Computed values

Formula, System, Theory, Remark, Result
low-density non-crystalline InGaZnO₄ (mass density 5.53 g/cm³), "Ga atom (bonded to 4 O; 2.74 Å from the defect) at interstitial H (charge +1; as a hydroxyl; nearest metals Zn at 2.3 Å, Zn at 2.4 Å, In at 2.5 Å, Ga at 2.7 Å and Ga at 3.4 Å)", LAK on r2SCAN geometries, "such values missed their lab check; a learned potential made the glass; the sign means little, as η is near 1", C_Q(⁷¹Ga) -15.0 MHz
amorphous In-Ga mixed oxide with a molar In-to-Ga ratio of 1:5, "Ga atom (bonded to 6 O; 3.61 Å from the defect) at an O vacancy (charge +2; the missing O was bonded to 1 In and 3 Ga; nearest metals In at 2.0 Å, Ga at 2.2 Å, Ga at 2.4 Å, Ga at 2.8 Å and Ga at 3.3 Å)", LAK on r2SCAN geometries, such values missed their lab check; a learned potential made the glass; includes a lasting rearrangement of the glass, C_Q(⁷¹Ga) 15.1 MHz
amorphous In-Ga-Zn oxide (In:Ga:Zn = 1:4:1), "Ga atom (bonded to 4 O; 3.62 Å from the defect) at interstitial H (charge +1; as a hydroxyl; nearest metals Ga at 2.5 Å, Zn at 2.5 Å, In at 3.0 Å, Ga at 3.4 Å and In at 3.4 Å)", LAK on r2SCAN geometries, such values missed their lab check; a learned potential made the glass, C_Q(⁷¹Ga) -5.7 MHz
amorphous InGaZnO_x (In/Ga/Zn molar ratio 1/1/2), "Ga atom (bonded to 4 O; 3.50 Å from the defect) at interstitial H (charge -1; as H on metal; nearest metals Zn at 1.6 Å, Zn at 1.9 Å, Zn at 2.6 Å, Ga at 2.8 Å and Zn at 3.2 Å)", HSE06 on r2SCAN geometries, such values missed their lab check; a learned potential made the glass; usually not the lowest form at this charge, C_Q(⁷¹Ga) -34.3 MHz
amorphous In-Ga-Zn oxide (In:Ga:Zn = 1:3:2), "Ga atom (bonded to 4 O; 3.45 Å from the defect) at an O vacancy holding one H (charge +1; as H on metal; the missing O was bonded to 1 In, 1 Ga and 2 Zn; nearest metals Ga at 1.8 Å, Zn at 1.9 Å, In at 2.4 Å, Zn at 2.6 Å and Ga at 3.6 Å)", LAK on r2SCAN geometries, such values missed their lab check; a learned potential made the glass, C_Q(⁷¹Ga) 19.8 MHz
amorphous In-Ga mixed oxide with a molar In-to-Ga ratio of 1:2, "Ga atom (bonded to 5 O; 3.11 Å from the defect) at interstitial H (charge -1; as H on metal; nearest metals Ga at 1.5 Å, In at 3.0 Å, In at 3.0 Å, Ga at 3.1 Å and Ga at 3.2 Å)", DFT-r2SCAN, such values missed their lab check; a learned potential made the glass; usually not the lowest form at this charge, C_Q(⁷¹Ga) 17.8 MHz; ηQ 0.86
amorphous InGaZnO_x (In/Ga/Zn molar ratio 3/1/2), "Ga atom (bonded to 4 O; 3.40 Å from the defect) at an O vacancy (charge 0; the missing O was bonded to 4 In; nearest metals In at 1.7 Å, In at 2.1 Å, In at 2.2 Å, In at 2.4 Å and Ga at 3.4 Å)", HSE06 on r2SCAN geometries, "such values missed their lab check; a learned potential made the glass; includes a lasting rearrangement of the glass; the sign means little, as η is near 1", C_Q(⁷¹Ga) 16.1 MHz
amorphous InGaZnO_x (In/Ga/Zn molar ratio 2/1/1), "Ga atom (bonded to 4 O at 1.80 to 1.94 Å), pristine, quenched model 4", LAK on r2SCAN geometries, such values missed their lab check; a learned potential made the glass, C_Q(⁷¹Ga) -30.4 MHz
amorphous In-Ga mixed oxide with a molar In-to-Ga ratio of 2:1, "Ga atom (bonded to 4 O; to 5 O without the defect; 2.36 Å from the defect) at an O vacancy (charge +2; the missing O was bonded to 1 In and 2 Ga; nearest metals Ga at 2.3 Å, Ga at 2.4 Å, In at 2.4 Å, Ga at 3.1 Å and Ga at 3.1 Å)", HSE06 on r2SCAN geometries, such values missed their lab check; a learned potential made the glass; the structure isn't a minimum in HSE06; includes a lasting rearrangement of the glass, C_Q(⁷¹Ga) 44.0 MHz
amorphous form of Ga₂O₃, "Ga atom (bonded to 4 O; 2.48 Å from the defect) at interstitial H (charge -1; as a hydroxyl; nearest metals Ga at 2.5 Å, Ga at 2.5 Å, Ga at 2.8 Å, Ga at 3.0 Å and Ga at 3.0 Å)", HSE06 on r2SCAN geometries, "such values missed their lab check; a learned potential made the glass; metals trap two of the electrons, and in HSE06 such forms are almost never as stable as charge +1; includes a lasting rearrangement of the glass", C_Q(⁷¹Ga) -12.3 MHz
amorphous Ga-Zn mixed oxide with a molar Ga-to-Zn ratio of 5:1, "Ga atom (bonded to 4 O; 3.43 Å from the defect) at an O vacancy holding two H (charge 0; as two H on metals; the missing O was bonded to 3 Ga; nearest metals Ga at 1.6 Å, Ga at 2.0 Å, Ga at 2.1 Å, Ga at 3.5 Å and Ga at 3.5 Å)", HSE06 on r2SCAN geometries, such values missed their lab check; a learned potential made the glass, C_Q(⁷¹Ga) -23.1 MHz
amorphous In-Ga mixed oxide with a molar In-to-Ga ratio of 3:1, "Ga atom (bonded to 4 O at 1.79 to 1.91 Å), pristine, quenched model 2", r2SCAN with semicore states, such values missed their lab check; a learned potential made the glass, C_Q(⁷¹Ga) 16.3 MHz
amorphous In-Ga mixed oxide with a molar In-to-Ga ratio of 1:1, "Ga atom (bonded to 5 O at 1.87 to 2.01 Å), pristine, quenched model 1", HSE06 on r2SCAN geometries, such values missed their lab check; a learned potential made the glass, C_Q(⁷¹Ga) 16.2 MHz
amorphous In-Ga-Zn oxide (In:Ga:Zn = 3:2:1), "Ga atom (bonded to 4 O at 1.82 to 2.01 Å), defect-free, quenched sample 1", DFT-r2SCAN, "such values missed their lab check; a learned potential made the glass; the sign means little, as η is near 1", C_Q(⁷¹Ga) 23.2 MHz; ηQ 0.97
amorphous InGaZnO_x (In/Ga/Zn molar ratio 2/2/1), "Ga atom (bonded to 4 O; 2.82 Å from the defect) at interstitial H (charge -1; as a hydroxyl; nearest metals Zn at 2.5 Å, Ga at 2.5 Å, In at 2.7 Å, Ga at 2.8 Å and Ga at 2.8 Å)", HSE06 on r2SCAN geometries, "such values missed their lab check; a learned potential made the glass; metals trap two of the electrons, and in HSE06 such forms are almost never as stable as charge +1", C_Q(⁷¹Ga) 21.5 MHz
amorphous InGaZnO_x (In/Ga/Zn molar ratio 2/3/1), "Ga atom (bonded to 5 O; 3.56 Å from the defect) at an O vacancy holding one H (charge +1; as H on metal; the missing O was bonded to 1 In and 2 Ga; nearest metals Ga at 1.8 Å, In at 2.2 Å, Ga at 2.9 Å, Ga at 3.4 Å and Ga at 3.6 Å)", HSE06 on r2SCAN geometries, such values missed their lab check; a learned potential made the glass; includes a lasting rearrangement of the glass, C_Q(⁷¹Ga) 11.0 MHz